Calculations on monoclinic Sn2Ge3C (space group Cm) with r2SCAN meta-GGA yield a lowest zone-center optical phonon frequency (negative if imaginary) of 63.86 cm-1.

Calculations on orthorhombic Sn3Si2C3 (space group Fmm2) with r²SCAN+SOC yield a cell volume per atom of 18 Å³ per atom.

With HSE06 hybrid DFT, we obtain for CdHg2ZnS4 (space group Cm) (-0.5% uniaxial strain along [100]) an a of 13.52 Å, a unit-cell edge length b of 4.083 Å, a unit-cell edge length c of 7.103 Å, a crystal density of 6.075 g/cm^3, an avg. NN distance r_NN of 2.451 Å and a shortest Cd–X distance (X in the first shell) of 2.521 Å.

With r2SCAN meta-GGA, we obtain for trigonal Cu2Al3 (space group P-3m1) a basal-plane resistivity due to electron-phonon scattering at 300 K of 6.140 micro-ohm cm, a 300 K lattice-scattering resistivity along c of 7.600 micro-ohm cm, an electron-phonon coupling parameter of 0.227 and an electron mean free path (EMFP) at 300 K of 22.43 nm.

With r2SCAN meta-GGA, we obtain for monoclinic Sn2In2Te5 (space group Cm) a lowest zone-center optical phonon frequency (negative if imaginary) of -29.75 cm-1.

With HSEsol, we obtain for rhombohedral MgSc2HfO6 (space group R-3) (remark: without LO-TO splitting) a highest optical phonon frequency at Γ of 679 cm-1.

With HSE06 hybrid DFT, we obtain for tetragonal ordered Mg0.5Cd0.5GeP2 (space group I-4) a theoretical direct gap E_g,dir of 2.180 eV.

With rMS-RPBEl, we obtain for MnCoTe (space group F-43m) (+3% uniaxial strain along [111]) a DOS within ~0.2 eV of E_F of 0.435 states/eV per atom, a mean magnitude of the group velocity on the Fermi surface of 4.496 10⁵ m/s, a spin polarization near the Fermi level of 98.44 %, a largest atomic spin magnetic moment of 3.754 μB, an E_strained − E_unstrained of 5.556 meV/atom and a σ (uniaxial, tension positive) of 3.689 GPa.

Calculations on trigonal Ca2SnS3 (space group P-3m1) with r2SCAN meta-GGA (remark: without LO-TO splitting) yield a highest optical phonon frequency at Γ of 303 cm-1.

Calculations on tetragonal Au4In3 (space group I4/mmm) with HSE06 hybrid DFT yield a DOS within ~0.2 eV of E_F of 0.255 states/eV per atom.

Calculations on rhombohedral Ti2GaN (space group R-3m) (at a pressure of 5 GPa) with TM yield a DOS within ~0.2 eV of E_F of 0.381 states/eV per atom and a mean magnitude of the group velocity on the Fermi surface of 3.677 10⁵ m/s.

Calculations on TaMn4Ru (space group F-43m) (+1% biaxial strain in the (111) plane) with HSE06 hybrid DFT yield a cell volume per atom of 12 Å³ per atom.

With GGA-PBEsol, we obtain for tetragonal ordered Al2Sb0.5P0.5Bi (space group I-4) (remark: without LO-TO splitting) a highest optical phonon frequency at Γ of 385 cm-1.

With Stillinger-Weber (force field), we obtain for Cd2Hg2Se3Te (space group P3m1) an elastic modulus C44 of 19.52 GPa, a Poisson's ratio ν_H in the Hill approximation of 0.310, a longitudinal wave speed c_L in a polycrystal of 3.319 km/s, a transverse wave speed c_T in a polycrystalline solid of 1.741 km/s and an elastic Debye temperature θ_D of 187.9 K.

With r2SCAN meta-GGA, we obtain for trigonal Ge3S2Te (space group P-3m1) (remark: doubtful: the gap is so narrow that the bands may be inverted) a hole effective mass (harmonic mean over directions) of 0.029 m₀.

Calculations on cubic Mn3ZnC (space group Pm-3m) (+2.4% biaxial strain parallel to (110), zero out-of-plane strain) with r2SCAN meta-GGA yield a DOS within ~0.2 eV of E_F of 0.390 states/eV per atom, a spin polarization near the Fermi level of -8.95 %, a largest atomic spin magnetic moment of 3.351 μB and a mean in-plane stress σ_∥ (positive = tensile) of 6.201 GPa. As measured, unstrained Mn3ZnC (cubic, Pm-3m) has an ordered moment of 1.6 μB (for Mn, ferromagnetic cubic phase, between 233 K and 380 K).